DFT results

[LAK ΔSCF on r2SCAN geometries] amorphous SiO2 capacitor with Mo(110) electrodes and 1.8 excess O atoms per nm², O atom (bonded to 2 Si at 1.62 to 1.72 Å and 1 Mo at 2.42 Å; 2.3 Å into the amorphous SiO2 from the electrode's outer plane) in a stack (remark: atoms' shifts narrowly missed their lab check; one small model of the interface; the stack has a lower, rebuilt form; the oxide's binding energies are probably too high): core-level O 1s binding energy (from the Fermi level, calibrated to one measured line) = 532.40 eV
[DFT-PBEsol] monoclinic P21/c ZrO2 with 3.12% cation-site Ca doping and 1.56% of O sites vacant for charge compensation, on a (001) polar-phase template at +1% epitaxial strain, in its own energetically favored orientation, one Zr31CaO63 quasirandom configuration (remark: not checked against measurements): energy relative to the polar Pca21 film = -46.1 meV per formula unit